WAl2As4 (space group P21)
functional: r2SCAN+rVV10
density: 6.34 g/cm³
energy above competing phases: 105 meV/atom
cohesive energy: 4.30 eV/atom
states at Fermi level: 0.07 per eV per atom

Si2VW (space group Immm, orthorhombic)
functional: r2SCAN meta-GGA
largest atomic moment: 0.78 μB
magnetisation: 0.00 T
size of the spin polarisation at Fermi level: 0.00 %
lead of parallel spins over the best other order: -17 meV per magnetic atom

Fe4Ir (space group I4/m, tetragonal), (501) surface plane
functional: r2SCAN meta-GGA
surface energy: 2.71 J/m²

Be2O4V (space group Cmce, orthorhombic)
functional: r2SCAN+U
shear modulus: 150 GPa
Young's modulus: 371 GPa

LiNi (space group P-6m2)
functional: r2SCAN meta-GGA
density: 4.96 g/cm³
cohesive energy: 3.08 eV/atom
states at Fermi level: 0.57 per eV per atom

As2GeSr5 (space group I4/mmm, tetragonal)
functional: r2SCAN meta-GGA
remark: the magnetic order is undecided
net moment: 0.06 μB per atom

MnO2Zn (space group P3m1, trigonal)
functional: r2SCAN meta-GGA
calculated band gap: 0.32 eV

MgZn2Se3 (space group Cmc21)
functional: HSE06, with r2SCAN's spin-orbit correction
calculated band gap in the cell: 2.76 eV

Zr4TaN4 (space group I4/m)
functional: r2SCAN meta-GGA
energy of formation: -1.66 eV per atom

As6CoFe5Li6 (space group C222, orthorhombic), double counting: fixed, bands: r2scan, kelvin: 600
functional: r2SCAN+DMFT at 600 K with a fixed double counting, paramagnetic
paramagnet's gap by DMFT: 0.0 eV
paramagnet's largest lasting local moment along one axis by DMFT: 1.00 μB
largest instantaneous local moment along one axis by DMFT: 2.09 μB

AgAuO2Pt (space group P2/m, monoclinic)
functional: r2SCAN meta-GGA
remark: the magnetic order is undecided
largest atomic moment: 0.22 μB

B6LiMoNb (space group P-6m2, hexagonal)
functional: HSE06 hybrid DFT
calculated band gap: 0.00 eV